First-principles data

Compound, Space group, Functional, Result
La2Pd4Pt2Si, "I4/mmm, tetragonal", r²SCAN, EFG V_zz (Pt) -18.3 ×10²¹ V/m²; EFG asymmetry (Pt) 0.00
Hf2RhIrGe2, "Pmc21, orthorhombic", r²SCAN, EFG V_zz (Ir) -8.74 ×10²¹ V/m²; EFG asymmetry (Ir) 0.83; magnitude of e²qQ/h at the Ir site 172 MHz; highest Ir NQR frequency 95.5 MHz
Sc8MgIr2, C2/m, r²SCAN, EFG V_zz (Ir) -31.2 ×10²¹ V/m²; EFG asymmetry (Ir) 0.07
HfVIr, "Imma, orthorhombic", r²SCAN, EFG V_zz (Ir) -11.1 ×10²¹ V/m²; EFG asymmetry (Ir) 0.76; magnitude of e²qQ/h at the Ir site 220 MHz; highest Ir NQR frequency 120 MHz
SrGdAuTe3, "Cmcm, orthorhombic", r2SCAN+rVV10, EFG V_zz (Au) 6.19 ×10²¹ V/m²; EFG asymmetry (Au) 0.82; magnitude of e²qQ/h at the Au site 81.9 MHz; highest Au NQR frequency 45.3 MHz
La4NiTe, P21/m, r²SCAN, EFG V_zz (Ni) 7.35 ×10²¹ V/m²; EFG asymmetry (Ni) 0.11; magnitude of e²qQ/h at the Ni site 28.8 MHz; highest Ni NQR frequency 14.4 MHz; EFG V_zz (Te) -7.58 ×10²¹ V/m²; EFG asymmetry (Te) 0.22
Ba8InGe2, C2/m, r²SCAN, EFG V_zz (In) 4.27 ×10²¹ V/m²; EFG asymmetry (In) 0.43; magnitude of e²qQ/h at the In site 79.7 MHz; highest In NQR frequency 13.1 MHz; EFG V_zz (Ge) 1.54 ×10²¹ V/m²; EFG asymmetry (Ge) 0.45
K2Ir(IO3)6, "R-3, rhombohedral", r²SCAN, EFG V_zz (Ir) 35.0 ×10²¹ V/m²; EFG asymmetry (Ir) 0.00
MgPt3B, R-3m, r²SCAN, EFG V_zz (B) -0.39 ×10²¹ V/m²; magnitude of e²qQ/h at the B site 0.380 MHz
Ba2AuHfTe5, Cmc21, r2SCAN+rVV10, EFG V_zz (Au) 28.2 ×10²¹ V/m²; EFG asymmetry (Au) 0.57; magnitude of e²qQ/h at the Au site 373 MHz; highest Au NQR frequency 197 MHz; EFG asymmetry (Hf) 0.05
Pd6AuSn2, "C2/m, monoclinic", r²SCAN, EFG V_zz (Au) -2.71 ×10²¹ V/m²; EFG asymmetry (Au) 0.75; magnitude of e²qQ/h at the Au site 35.8 MHz; highest Au NQR frequency 19.5 MHz
CoPdPt, "Cmcm, orthorhombic", r²SCAN, EFG V_zz (Pt) -7.74 ×10²¹ V/m²; EFG asymmetry (Pt) 0.25
LiPdPtGa, "I-4m2, tetragonal", r²SCAN, EFG V_zz (Pt) 13.6 ×10²¹ V/m²; EFG asymmetry (Pt) 0.00
Sr2RhIrGa4, Amm2, r²SCAN, EFG V_zz (Ir) 18.5 ×10²¹ V/m²; EFG asymmetry (Ir) 0.04; magnitude of e²qQ/h at the Ir site 365 MHz; highest Ir NQR frequency 183 MHz
ScPtAl4, "Cmcm, orthorhombic", r²SCAN, EFG V_zz (Pt) 10.9 ×10²¹ V/m²; EFG asymmetry (Pt) 0.55
LaPt2Cu3, Cmmm, r²SCAN, EFG V_zz (Pt) -30.2 ×10²¹ V/m²; EFG asymmetry (Pt) 0.64
La3PtIn, "P21/m, monoclinic", r²SCAN, EFG V_zz (Pt) 7.21 ×10²¹ V/m²; EFG asymmetry (Pt) 0.16
Nb5Pd4Au, P4/mmm, r²SCAN, EFG V_zz (Au) -18.8 ×10²¹ V/m²; EFG asymmetry (Au) 0.00; magnitude of e²qQ/h at the Au site 249 MHz; highest Au NQR frequency 125 MHz
HfPdPt2, "P4/mmm, tetragonal", r²SCAN, EFG V_zz (Pt) -12.8 ×10²¹ V/m²; EFG asymmetry (Pt) 0.53
Sc3IrPd2Sn3, "P-62m, hexagonal", r²SCAN, EFG V_zz (Ir) 26.5 ×10²¹ V/m²; EFG asymmetry (Ir) 0.00
AuInSnS3, "Cmcm, orthorhombic", r²SCAN, EFG V_zz (Au) -43.3 ×10²¹ V/m²; EFG asymmetry (Au) 0.01; magnitude of e²qQ/h at the Au site 573 MHz; highest Au NQR frequency 286 MHz
LaYAuSi3, "Fmmm, orthorhombic", r²SCAN, EFG V_zz (Au) 9.71 ×10²¹ V/m²; EFG asymmetry (Au) 0.25; magnitude of e²qQ/h at the Au site 128 MHz; highest Au NQR frequency 64.9 MHz
La4CuAu2Sb8, "I-42m, tetragonal", r2SCAN+rVV10, EFG V_zz (Au) -2.93 ×10²¹ V/m²; EFG asymmetry (Au) 0.35; magnitude of e²qQ/h at the Au site 38.8 MHz; highest Au NQR frequency 19.8 MHz
Cr2CoIr, P4/mmm, r²SCAN, EFG V_zz (Ir) 4.41 ×10²¹ V/m²; EFG asymmetry (Ir) 0.97; magnitude of e²qQ/h at the Ir site 87.1 MHz; highest Ir NQR frequency 49.9 MHz